Computed values

Q: What does r2SCAN give for tetragonal Ti₂MoP₂ (P4/mbm)?
A: The width of hyperbolic range is 0.00 eV and the mean interband ε2 from 800 to 2500 nm is 48.

Task: estimate the r2SCAN+U result for trigonal FeCmTeO₆ (P3̄1c).
Answer: electron mass (in the ab plane) 1.6 m_e

Q: What does r2SCAN give for tetragonal Er₂P₃N₇ (P4̄2₁m)?
A: The electron density of states mass is 0.70 m_e, the effective density of conduction states at 300 K is 1.5e+19 per cm³, the distance to the next conduction band is 0.95 eV, the hole mass is 1.6 m_e, the hole density of states mass is 3.0 m_e and the effective density of valence states at 300 K is 1.3e+20 per cm³.

Task: estimate the r2SCAN result for orthorhombic Sc₁₁Rh₄Al₉ (Cmmm).
Answer: mean Bader charge (Sc) 1.42 e, mean Bader charge (Rh) -2.18 e and mean Bader charge (Al) -0.77 e

Q: What does r2SCAN give for rhombohedral BaCa₂Mg₉ (R3̄m)?
A: The volume is 29 Å³/atom.

Task: estimate the r2SCAN+U result for monoclinic CuInF₅ (C2/c).
Answer: energy above hull 30 meV/atom and density 4.86 g/cm³

Task: estimate the r2SCAN+U result for monoclinic iron(II) pyrophosphate (Fe₂P₂O₇) (C2/m).
Answer: mean Bader charge (Fe) 1.56 e, mean Bader charge (P) 3.90 e and mean Bader charge (O) -1.56 e

Q: What does r2SCAN give for hexagonal Mg₃Rh₂PtIn₃ (P6̄2m) (remark: metallic, and in good metals electrons carry most of the heat)?
A: The electronic thermal conductivity by Wiedemann Franz at 300 K is 38 W/(m K), the bulk over shear modulus is 2.55, the longitudinal sound speed is 4.33 km/s, the transverse sound speed is 2.20 km/s, the mean sound speed is 2.46 km/s, the Debye temperature is 281 K and the minimum lattice thermal conductivity is 0.72 W/(m K).

Task: estimate the r2SCAN result for orthorhombic CaAu₂Ga₅ (Immm).
Answer: volume 19 Å³/atom

Task: estimate the r2SCAN result for tetragonal MgPaF₆ (I4/m).
Answer: mean electron mass 26.00 m_e

Task: estimate the r2SCAN result for trigonal LaScPd₂Zn₂ (P3̄m1).
Answer: unscreened plasma energy of free electrons 4.36 eV, least unscreened plasma energy over polarisations 3.50 eV, lowest plasmon 11.66 eV, plasmonic quality −ε1/ε2 at 633 nm 0.64, sunlight absorbed by an opaque piece 36 % and daylight through a 10 nm film 41 %

Task: estimate the r2SCAN result for orthorhombic Zr₆ZnS₂ (Pnnm).
Answer: plasma frequency 2.25 eV, rms Fermi velocity 2.43 ×10⁵ m/s, resistivity times mean free path 25.3 ×10⁻¹⁶ Ω m², lowest plasma frequency 1.38 eV, highest plasma frequency 3.36 eV and resistivity times mean free path along best axis 12.2 ×10⁻¹⁶ Ω m²